First-principles data

formula	symmetry	system	method	remark	result
rhombohedral TaWCo3Cu	R3m	(0001) biaxial strain, ε_∥ = +1%, ε_⊥ = 0	MACE-MPA-0 (machine-learned potential)	-	total energy per atom referenced to zero strain 4.217 meV/atom; mean in-plane normal stress in the tension-positive convention 5.141 GPa
Te-I	-	(0001) biaxial strain, ε = -0.75%	SevenNet-l3i5+D3(BJ) (machine-learned potential)	-	total energy per atom referenced to zero strain 0.225 meV/atom; mean in-plane normal stress in the tension-positive convention -0.139 GPa
B2 MgPd	-	uniaxial [001] strain of +3%	PET-MAD-S 1.6 (machine-learned potential)	-	total energy per atom referenced to zero strain 0.975 meV/atom; σ_uniaxial (tensile > 0) 0.690 GPa
trigonal Tl9Sb2AsS9	P3m1	(11-20) biaxial strain, ε = +2%	PBE	-	total energy per atom referenced to zero strain 1.215 meV/atom; mean in-plane normal stress in the tension-positive convention 0.344 GPa
CuPt-ordered InGaSb2	R3m	-1.2% uniaxial strain along [0001]	SevenNet-0 (machine-learned potential)	-	total energy per atom referenced to zero strain 0.586 meV/atom; σ_uniaxial (tensile > 0) -0.478 GPa
Nb2O5	Pmmn	+2% uniaxial strain along [001]	PBEsol	-	total energy per atom referenced to zero strain 3.375 meV/atom; σ_uniaxial (tensile > 0) 3.596 GPa
orthorhombic PdNiSi2	Pmc21	uniaxial [001] strain of +2%	PBEsol	doubtful	total energy per atom referenced to zero strain 3.358 meV/atom
In3As2Sb	P3m1	-0.75% uniaxial strain along [11-20]	PET-OMat-S (machine-learned potential)	-	total energy per atom referenced to zero strain 0.348 meV/atom; σ_uniaxial (tensile > 0) -0.431 GPa